DFT results

DFT-r2SCAN run on BaCaSn2O6 (P4/mmm), on the lattice of BaPbSn2O6 finished: theoretical energy band gap = 1.75 eV
DFT-PBEsol run on TiRuNi2Si8 (P2/m), at 2 GPa finished: V/N = 13.9 Å^3/atom
DFT-PBE run on CoPtAl2 (P4/mmm), +2% biaxial strain in the (001) plane, other dimensions held finished: magnetic moment per atom = 0.19 μ_B/atom
PBE+D3(BJ) run on W3VS7Se (P3m1) finished: E_f = -0.92 eV per atom